With r²SCAN, we obtain for tetragonal Ni9GaAs2 in P4/mmm a volume-specific absorption cross-section σ_abs/V of a small sphere in H₂O (400–700 nm) of 18 μm²/μm³ and a volume-specific absorption cross-section σ_abs/V of a small sphere in H₂O (700–1350 nm) of 2.2 μm²/μm³.